[optB88-vdW] orthorhombic YSc3InN5 (Imm2) (remark: doubtful: it includes the strain energy of another functional's geometry): enthalpy of formation = -1.63 eV atom⁻¹
[DFT-PBE] trigonal ordered Ge0.875Si0.125 (P3m1), neutral Si-on-Ge antisite defect (Si_Ge) (site 5 of 7), 32-atom cell, Ge-rich (remark: doubtful: the reference from which the result counts may be unsound): defect formation energy = -0.16 eV